Cd at the (11-21)[1-100] symmetric tilt grain boundary in hcp Ti (substituting for Ti 0.9 Å from the boundary plane, one solute atom per 0.74 nm²) was studied in r²SCAN (remark: this method missed its lab check), where its segregation energy relative to a substitutional site in bulk Ti (negative = favorable segregation) equals -0.04 eV.